ZnInCd3 [Cm] / optB88-vdW / DOS near EF (about ±0.2 eV): 0.372 states/eV per atom